Calculated properties

Compound & Space group & System & Method & Remark & Result & experiment \\
\hline
BaSrCu & I4mm & - & PBEsol & without LO-TO splitting & highest Γ-point phonon frequency 115 cm⁻¹ & - \\
Ag$_{3}$Al & #65 & fixed Zn$_{3}$Al cell & r2SCAN & - & electronic DOS in a window of about ±0.2 eV centered on the Fermi energy 0.241 states/eV per atom; polarization-averaged intraband plasma energy 8.121 eV; direction-averaged resistivity scaling figure of merit (ρ$_{0λ}$) 9.505 10⁻¹⁶ Ω m² & - \\
VNi & P21/m & +1.6% uniaxial strain along [010] & LDA & - & electronic DOS in a window of about ±0.2 eV centered on the Fermi energy 1.204 states/eV per atom; ⟨v$_{F}$⟩ 2.572 10⁵ m/s; strain energy 2.755 meV atom⁻¹; uniaxial normal stress (compression negative) 4.978 GPa & - \\
Mn3Ge & I4/mmm & - & PBEsol & not the ground state & total magnetic moment per atom 1.16 μB per atom & saturation moment per atom 0.23 μB (D0_22, 298 K, composition Mn3.4Ge) \\
NiIn$_{2}$ & #225 & (001) plane strained biaxially by +2% & r2SCAN & - & min. optical phonon freq. at Γ (imag. as negative) 125.2 cm⁻¹ & - \\
LaCdO2Br & I4mm & - & r2SCAN & - & ε$_{∞}$ (isotropic average) 4.070; direction-averaged n(0) 2.017 & - \\
YSc$_{6}$InN$_{8}$ & #65 & - & evGW0@r2SCAN & - & calculated band-gap energy 1.48 eV & - \\
Ni$_{5}$Ge & #2 & - & HSE06 & doubtful & atomic volume 11.4 A^3/atom & - \\
Ta2NbAsN2 & Amm2 & - & PBEsol & - & electronic DOS in a window of about ±0.2 eV centered on the Fermi energy 0.091 states/eV per atom; isotropic shear modulus μ (Hill approximation) 172.5 GPa; E$_{Hill}$ 427.6 GPa; Voigt-Reuss-Hill Poisson ratio ν$_{VRH}$ 0.239; v$_{L}$ (polycrystal) 6.430 km/s; polycrystalline transverse sound velocity 3.764 km/s & - \\
MgMnSn & #129 & - & r2SCAN & - & formation energy from the elements -0.16 eV atom⁻¹ & - \\
BaCaBiF & P4/nmm & - & PET-MAD-S 1.6 (machine-learned potential) & - & min. optical phonon freq. at Γ (imag. as negative) 45.84 cm⁻¹ & - \\
Mg$_{2}$SeCl$_{2}$ & #164 & - & RS-DDH & - & calculated band-gap energy 4.76 eV & - \\
TaHfMo2P4 & Amm2 & - & r2SCAN+SOC & - & formation energy from the elements -0.89 eV atom⁻¹ & - \\
SrYSi$_{4}$ & #119 & - & PET-OMat-S (machine-learned potential) & - & bulk modulus K 67 GPa & - \\
Cs$_{3}$CuF$_{6}$ & #2 & - & r2SCAN & - & atomic volume 20.4 A^3/atom & - \\
AsNO & #24 & - & SCAN & - & atomic volume 14.8 A^3/atom & - \\